First-principles data

When neutral antisite Te on the Se sublattice (TeSe) in cubic Zn$_{4}$TeSe$_{3}$ [P$\bar{4}$3m, no. 215] (supercell size: 32 atoms, reference: pure elements) is calculated with PET-OMat-S (machine-learned potential), the defect formation enthalpy ΔH$_{f}$ is 0.52 eV.
We ran SCAN on neutral interstitial H (H$_{i}$) in α-lithium aluminate (supercell size: 28 atoms, reference: pure elements) (remark: doubtful: it includes the strain energy of another functional's geometry) and found that its defect formation enthalpy ΔH$_{f}$ is 3.77 eV.
We ran DFT (LDA) on neutral interstitial H (H$_{i}$) in monoclinic Ge$_{2}$SiC$_{3}$ [Cm, no. 8] (supercell size: 36 atoms, reference: pure elements) (remark: doubtful: it includes the strain energy of another functional's geometry) and found that its defect formation enthalpy ΔH$_{f}$ is 1.49 eV.
When a neutral O-site vacancy (VO) (site 5 of 5) in monoclinic In$_{2}$GeSiO$_{7}$ [Cm, no. 8] (supercell size: 33 atoms, reference: pure elements) is calculated with revPBE (remark: doubtful: it includes the strain energy of another functional's geometry), the defect formation enthalpy ΔH$_{f}$ is 2.84 eV.